Crystal & Space group & Case & Method & Remark & Result \\
\hline
gaseous BBr3(thf)⁺ & - & doublet, cation of: tribromo(tetrahydrofuran)boron & ωB97X-D3(BJ) & - & shortest B–Br bond length (central atom to ligand) 1.912 Å; max. central atom-ligand distance d(B-Br) 2.063 Å; boron–oxygen distance 1.472 Å; min ∠Br-B-Br 85 degrees; largest Br–B–Br bond angle 116 degrees; min ∠Br-B-O 111 degrees \\
Al-doped monoclinic Hf$_{0.5}$Zr$_{0.5}$O$_{2}$ (P21/c) with Al on 6.25% of cation sites and charge-compensating vacancies on 1.56% of O sites & - & epitaxially strained to the (111) plane of the polar phase at +1% biaxial strain, in its own lowest-energy orientation, single Hf$_{15}$Zr$_{15}$Al$_{2}$O$_{63}$ SQS & DFT (PBEsol) & not checked against measurements; the monoclinic phase is strongly distorted & shortest axis of the pseudocubic unit cell 5.046 Å; intermediate pseudocubic lattice constant 5.172 Å; largest pseudocubic lattice parameter 5.371 Å \\
Sn on Ga's site in free-standing monolayer GaTe & - & - & HSE06 hybrid DFT & - & ground-state charge for electron chemical potential at midgap 1 e; highest stable charge state 1 e; lowest stable charge state -1 e \\
cubic Si & Fd-3m & under [110] uniaxial tensile stress & r2SCAN meta-GGA & - & length of the most stretched Si–Si bond at 27.5% tensile strain 2.624 Å; length of the most stretched Si–Si bond at 30% tensile strain 2.649 Å; length of the most stretched Si–Si bond at 31.2% tensile strain 2.663 Å; length of the most stretched Si–Si bond at 32.5% tensile strain 2.649 Å \\
hydroxylated monoclinic HfO2(-111), with 2.3 terminal OH and 2.3 bridging OH per nm² & - & C atom (bonded to 3 H and Si; one of 3 alike) of intact adsorbed SiHMe3, coverage 0.76 per nm² & r2SCAN ΔSCF on r2SCAN+rVV10 geometries & not checked against measurements & core-level C 1s binding-energy shift (relative to C bonded to 3 H and Si in gaseous SiHMe3) -0.33 eV; initial-state part of the C 1s shift (relative to C bonded to 3 H and Si in gaseous SiHMe3) 0.59 eV; final-state (screening) part of the C 1s shift (relative to C bonded to 3 H and Si in gaseous SiHMe3) -0.92 eV \\
a-InGaZnO$_{4}$ obtained at a quenching rate of 3 K ps⁻¹ & - & hydroxyl's O at interstitial H (charge -1; with two electrons trapped on metals) & LAK ΔSCF on r2SCAN geometries & a learned potential made the glass; some sites may ionize in a larger cell; some sites aren't minima in HSE06; most sites include a lasting rearrangement of the glass; most sites are probably less stable than at charge +1 & 1σ spread of the O 1s core-level binding-energy shift over 28 sites 0.56 eV \\
cubic Cu & Fm-3m & Ru impurity on the (111) surface, terrace adsorption of atomic Ru, line density 1 per 7.6 Å of step, non-reconstructed (332) vicinal face with close-packed B steps (triangular risers), 11.7 Å terrace width & DFT (PBEsol) & - & vertical distance above the unrelaxed terrace plane 1.73 Å; closest Ru-Cu contact 2.34 Å \\
thermal ALD of WSi$_{2}$ on Si-terminated tetragonal WSi$_{2}$(112) using WCl$_{5}$ and then SiH$_{3}$CH$_{3}$ & - & doses: 10 Pa for 2 s then 100 Pa for 10 s, with 5 s purges & a mean-field microkinetic model on RPBE//rev-vdW-DF2 (worse than guessing on published processes) & this model missed its lab check; some by-products' volatility is assumed; saturation is unsure, as dense layers rebuild the surface; etching; that may be false, as this functional puts deposition too far uphill; etching may be this functional's error & net Si growth per cycle at 400 °C -0.39 atoms/nm²; net W growth per cycle at 400 °C -0.20 atoms/nm² \\
CH$_{3}$COOH + SiF(NH$_{2}$)$_{2}$(NHSiH$_{3}$) → SiF(NH$_{2}$)$_{2}$(OC(O)(CH$_{3}$)) + SiH$_{3}$(NH$_{2}$) in water & - & 1 M in pure H2O, no dissociation, no explicit solvent waters & PBE0-D3(BJ)/SMD//B3LYP-D4 & checked against only a few measurements & free-energy change ΔG from reactants to products at 25 °C -13.2 kJ mol⁻¹ \\
reaction 5 Nb(CH3)3Cl2(g) + 3 SiCl4(g) + 37/2 H2(g) → Nb5Si3(s) + 15 CH4(g) + 22 HCl(g) & - & - & ωB97M-V with measured sublimation enthalpies and rev-vdW-DF2's formation energy of the solid & this method missed its lab check & enthalpy of reaction at 298 K -6.12 eV \\
a C vacancy near the interface of SiO2 on the polar faces of 4H-SiC & - & 6.4 Å into the 4H-SiC from interface 1, the Si face, (0001), of 4H-SiC against SiO2, at a site bonded to 4 Si & HSE06 hybrid DFT & one site in one model; this method missed its lab check & defect level (+2/+1) above E$_{V}$ of 4H-SiC 1.55 eV; thermodynamic charge-transition level ε(+2/+1) below the conduction-band minimum of 4H-SiC 1.59 eV; defect level (+2/+1) above E$_{V}$ of a-SiO$_{2}$ 3.63 eV; (+2/+1) charge transition level below the CBM of amorphous SiO$_{2}$ 3.84 eV; defect level (+1/0) above E$_{V}$ of 4H-SiC 1.62 eV; thermodynamic charge-transition level ε(+1/0) below the conduction-band minimum of 4H-SiC 1.52 eV \\
unsupported single-layer h-BN containing one N monovacancy (V_N) with a single Ar atom on it & - & the relaxed defect's two sides differ, and one is called the upper & HSE06-D3(BJ) on r2SCAN+rVV10 geometries & r2SCAN+rVV10 missed its lab check on the few such cases measured & adsorption energy (in its physisorption well on the upper side, negative if bound) -0.102 eV \\
wurtzite AlN with Li on 4.17% of the cation sites and Ta on 4.17% of the cation sites & - & stress-free, one quasi-random Al44Li2Ta2N48 cell, single domain & r2SCAN+rVV10 & not checked against measurements & e33 1.76 C/m2; e31 -0.61 C/m2; e15 -0.29 C/m2; effective e$_{31}$ of a clamped film -1.20 C/m2 \\
monolayer H-MoTe2 on a polar monolayer of α-In2Se3 & - & 2×2 on √3×√3 cells, rotated by 30°, the polar layer strained to fit, the polar layer's dipole away from H-MoTe2, which lies on its sixfold side & r2SCAN+rVV10 & not checked against measurements; rough, as the gap is nearly or fully closed & valence band maximum relative to the vacuum above (at K in the supercell's folded zone) -5.077 eV; fraction of the VBM state localized on layer 1 from the bottom 0.00 %; fraction of the VBM state localized on layer 2 from the bottom 100 %; E$_{CBM}$ at the supercell Γ point with the upper vacuum level set to zero -5.087 eV; CBM weight on layer 1 from the bottom 81 %; CBM weight on layer 2 from the bottom 19 % \\
a-Si$_{3}$N$_{4}$ with an areal density of 4.3 per nm² for NH$_{2}$ and 4.3 per nm² for NH & - & reaction [C2H3O2]* + Mo(C6H6)2 → [C2H3O2]Mo(C6H6)* + C6H6 at a full inhibitor layer of acetic acid (bound by AcOH + NH2* → C2H3O2* + NH3; 4.3 per nm²), less one molecule per cell,, surface cell area 1.16 nm² & r2SCAN+rVV10 & not checked against measurements; a structure isn't fully relaxed; from a constrained structure, not a true saddle; its edge-sharing tetrahedra may be unusually reactive; one patch of a glass that a learned potential made; the slab has a lower form; the true top may be higher & TS energy relative to separated reactants -0.12 eV \\
cation–anion codoped Pca2₁ ZrO$_{2}$ (Al on 3.12% of cation sites, F on 1.56% of anion sites) & - & unstressed, disorder represented by a single Zr$_{31}$AlO$_{63}$F quasirandom cell & DFT (PBEsol) & not checked against measurements & orientationally averaged ε$_{∞}$ 5.42 \\
SiHOC(CF$_{3}$)(CHC(CF$_{3}$)(O))* → hfac* + SiH* on Rh(111) & - & hfac: hexafluoroacetylacetonate & harmonic transition-state theory on optB88-vdW//rev-vdW-DF2 & the same calculation in rev-vdW-DF2 missed its lab check on barriers & log10 of the forward rate coefficient in s⁻¹ at 200 °C 6.6; log10 of the forward rate coefficient in s⁻¹ at 300 °C 7.7; log10 of the forward rate coefficient in s⁻¹ at 400 °C 8.5; log10 of the reverse rate coefficient in s⁻¹ per surface site at 300 °C, for unit coverages of the reacting species 9.8 \\
gaseous MoCl2(CO)2 & - & name: dicarbonyldichloromolybdenum & r2SCAN-D4//ωB97X-D3(BJ) & the singlet is spin-contaminated, so the true gap is probably about twice this & E(singlet) − E(triplet) 0.20 eV \\
pre-abstraction complex for AlH(CH$_{3}$)$_{2}$ + NH$_{2}$ → AlH(CH$_{2}$)(CH$_{3}$) + NH$_{3}$ (gas phase) & - & doublet state & ωB97M-V//ωB97X-D3(BJ) & not checked against measurements & H$_{rel}$ (298 K, separated reactants as zero) -127.5 kJ mol⁻¹ \\
quartz (SiO$_{2}$) & P3$_{2}$21 & vacant silicon site ($\mathrm{Va_{Si}}$), μ$_{tot}$(q = 0) = 0 μB, μ$_{tot}$(q = -1) = 1 μB, q = 0 in a metastable atomic configuration & r2SCAN meta-GGA & may be a broken-symmetry spin state; one charge is never the lowest (negative U); this method missed its lab check & (0/−) level relative to the valence band maximum 2.32 eV; (0/−) level's depth below the conduction band minimum 4.29 eV \\
elementary step CH$_{2}$* → CH* + H* at the N/Ti-terminated (100) surface of TiN & - & - & r2SCAN+rVV10//rev-vdW-DF2 & the same calculation in rev-vdW-DF2 missed its lab check & energy barrier for the surface reaction from the adsorbed initial state 1.05 eV \\
reaction Ir(acac)(CO)2* → Ir(acac)(CO)* + CO* on Si-terminated IrSi(011) (axes b < a < c) precovered with 6.4 Cl per nm² & - & 1.57 nm² cell, acac: acetylacetonate & rev-vdW-DF2 & the surface itself rearranges; the layer rearranges into a higher form than its reference, and a lower one may exist & d(Ir–C) at the transition state for the bond being cleaved 2.95 Å; absolute value of the transition-state imaginary frequency, frozen slab 42 cm-1; q$_{ads}$(TS), net Bader charge -1.13 e; zero-point energy contribution to the forward activation barrier -0.01 eV \\
gas-phase reaction InCl2(NEt2) → InHCl2 + EtN=CHMe & - & - & transition-state theory on r2SCAN-D4//PBE0-D3(BJ) & not checked against measurements & log10 of the HPL rate constant k∞ in s⁻¹ at 200 °C -1.9; log10 of the HPL rate constant k∞ in s⁻¹ at 300 °C 0.7; log10 of the HPL rate constant k∞ in s⁻¹ at 400 °C 2.5 \\
t-ZrO$_{2}$ (110) slab in vacuum (P42/nmc, 8 cation layers) & - & hkl in the 3.6 × 3.6 × 5.2 Å cell setting, O → 2 F substitution at a coverage of 2 per 26 Å² on each surface & r2SCAN on r2SCAN+rVV10 geometries & not checked against measurements; it may have no barrier to the lower form; only metastable & E$_{surf}$ (mean of both faces, relative to the crystal and free HF and H2O at 0 K) -1.48 J/m²; energy measured from bulk monoclinic (P21/c) and reservoirs of free HF and H$_{2}$O at 0 K -225.3 meV per cation; formation energy of the F-substituted slab from the clean slab and HF with loss of H$_{2}$O, per O replaced by 2 F (negative if favourable) -2.684 eV; vacuum-level difference ΔE$_{vac}$ between the two sides (absolute value) 0.00 eV \\
beta-Ga$_{2}$O$_{3}$ & - & carbon interstitial defect ($\mathrm{C_{i}}$), spin-1/2 center with charge +3, near-Cs symmetry & HSE06 hybrid DFT & this charge is never the stable one & total spin population on the C atoms 0.58 electrons; total spin population on the Ga atoms 0.07 electrons; total spin population on the O atoms 0.35 electrons \\
tetragonal MoSi$_{2}$ & I4/mmm & C11b crystal, pulled along [001], hydrostatic confining pressure held at 8 GPa, other stresses relaxed, stress and strain exclude the hydrostatic preload & r2SCAN meta-GGA & - & deformation enthalpy at 1% elongation 2.2 meV atom⁻¹; deformation enthalpy at 2.5% elongation 13.2 meV atom⁻¹; deformation enthalpy at 5% elongation 48.9 meV atom⁻¹; deformation enthalpy at 7.5% elongation 102.3 meV atom⁻¹; deformation enthalpy at 10% elongation 168.2 meV atom⁻¹ \\
cyclo[C(CH$_{2}$CH$_{3}$)(SiH$_{3}$)CHCHCHCH]* → cyclo[C(CH$_{2}$CH$_{3}$)(SiH$_{2}$)CHCHCHCH]* + H* on Ru/Si-terminated CsCl-type RuSi(110) & - & - & harmonic transition-state theory on RPBE//rev-vdW-DF2 & it probably has a faster way to split & log10 of the forward rate coefficient in s⁻¹ at 200 °C 10.6; log10 of the forward rate coefficient in s⁻¹ at 300 °C 11.1; log10 of the forward rate coefficient in s⁻¹ at 400 °C 11.4; log10 of the reverse rate coefficient in s⁻¹ per surface site at 300 °C, for unit coverages of the reacting species 10.4; base-10 logarithm of the reactive sticking coefficient at 300 °C -3.6 \\
gas-phase reaction AlH2(Me-amd) → AlH2(CH3) + CH3NCNCH3 & - & Me-amd: N,N'-dimethylacetamidinate & rev-vdW-DF2//PBE0-D3(BJ) & the same calculation in ωB97M-V missed its lab check on main-group barriers; the saddle lies below the separated products; a bond opens before this saddle, over an unknown barrier & Eyring activation enthalpy at 298 K (single step) 226.3 kJ mol⁻¹ \\
diamond (C) & - & germanium–vacancy pair ($\mathrm{Va_{C}}$–$\mathrm{Ge_{C}}$), lowest-energy state along the hop path & HSE06 hybrid DFT & the same calculation in r2SCAN missed its lab check & lowest of the three principal elastic dipole components, charge -2, Fermi level pinned to the VBM (positive = lattice dilation) -16.4 eV; P$_{2}$ (principal elastic dipole components ordered P$_{1}$ ≤ P$_{2}$ ≤ P$_{3}$, positive = expansive), q = -2, E$_{F}$ = E$_{VBM}$ 33.4 eV; highest principal component of the elastic dipole tensor, P$_{max}$ (charge state -2, Fermi level at the valence band maximum, positive for expansion of the host) 33.4 eV \\
CdTe & F-43m & antiphase boundary on (110), after sliding sideways from the ideal structure, under 2% tensile biaxial strain in the plane & r2SCAN meta-GGA & - & normal displacement across the fault (positive for expansion) 0.156 Å \\
gaseous FeH2(CO)2 & - & name: dicarbonyldihydridoiron & ωB97M-V without VV10//ωB97X-D3(BJ) & - & dipole moment 0.00 D \\
scandium and fluorine co-doped monoclinic ZrO$_{2}$ (P21/c) with cation-site and anion-site dopant fractions of 12.5% and 6.25% respectively & - & unstressed, disorder represented by a single Zr$_{28}$Sc$_{4}$O$_{60}$F$_{4}$ quasirandom cell & DFT (PBEsol) & not checked against measurements & shortest axis of the pseudocubic unit cell 5.138 Å; intermediate pseudocubic lattice constant 5.187 Å; largest pseudocubic lattice parameter 5.306 Å \\